| Formula | Symmetry | Method | Remark | Cd3F2Br4–Cd3F2Cl4 mixing energy (I4/mmm endmembers as reference) [meV atom⁻¹] |
|---|---|---|---|---|
| Br3Cd3ClF2 | Fmm2, orthorhombic | SevenNet-0 (machine-learned potential) | doubtful: the cell and its end members may not have kept one structure | 0.089 |
| BrCd3Cl3F2 | Fmm2, orthorhombic | PBEsol+D3(BJ) | doubtful: the cell and its end members may not have kept one structure | -2.496 |